DFT results

According to DFT-PBEsol, LaPd2GeSb (P4/nmm) (remark: without LO-TO splitting) has a highest Γ-point phonon frequency of 233 cm⁻¹.
At the PET-OMAD-S (machine-learned potential) level, NbMo (R-3m) (remark: without LO-TO splitting) shows a highest Γ-point phonon frequency of 225 cm⁻¹.
According to SOGGA, rock-salt yttrium mononitride (Fm-3m) (+0.8% equibiaxial strain in (110)) (remark: without LO-TO splitting) has a highest Γ-point phonon frequency of 199 cm⁻¹.
At the DFT-PBEsol level, SrCaTiO4 (Cmcm) (remark: without LO-TO splitting) shows a highest Γ-point phonon frequency of 845 cm⁻¹.
At the DFT-HSE06 level, V3NiN (Pm-3m) (remark: without LO-TO splitting) shows a highest Γ-point phonon frequency of 812 cm⁻¹.
According to PET-OMAD-S (machine-learned potential), ordered Ga0.5Al0.5Bi (Pmm2) (remark: without LO-TO splitting) has a highest Γ-point phonon frequency of 297 cm⁻¹.
At the PET-OMat-S (machine-learned potential) level, HfAu5 (Cmmm) (remark: without LO-TO splitting) shows a highest Γ-point phonon frequency of 129 cm⁻¹.
According to SevenNet-0 (machine-learned potential), SrAu3Ni2 (P6/mmm) (remark: without LO-TO splitting) has a highest Γ-point phonon frequency of 245 cm⁻¹.
According to DFT-HSE06, WRh (Pmma) (remark: without LO-TO splitting) has a highest Γ-point phonon frequency of 238 cm⁻¹.
At the PET-OMat-S+D3(BJ) (machine-learned potential) level, C9H5N (P-1) (at 1.5 GPa) (remark: without LO-TO splitting) shows a highest Γ-point phonon frequency of 3162 cm⁻¹.
According to SevenNet-l3i5 (machine-learned potential), In7As4Sb3 (R3) (remark: without LO-TO splitting) has a highest Γ-point phonon frequency of 195 cm⁻¹.
According to rVV10, C14H8Te2 (P2_1/c) (remark: without LO-TO splitting) has a highest Γ-point phonon frequency of 3112 cm⁻¹.
According to DFT-PBEsol, SrY2Cl8 (P4/mmm) (remark: without LO-TO splitting) has a highest Γ-point phonon frequency of 267 cm⁻¹.
According to MACE-MPA-0 (machine-learned potential), Y2Ag2ZrSnS8 (C2/m) (remark: without LO-TO splitting) has a highest Γ-point phonon frequency of 315 cm⁻¹.
According to PET-OMAD-S (machine-learned potential), W3Si4 (I4/mmm) (remark: without LO-TO splitting) has a highest Γ-point phonon frequency of 415 cm⁻¹.
According to DFT-r2SCAN, Na3Sr3Sb2Bi (P-62m) (remark: without LO-TO splitting) has a highest Γ-point phonon frequency of 198 cm⁻¹.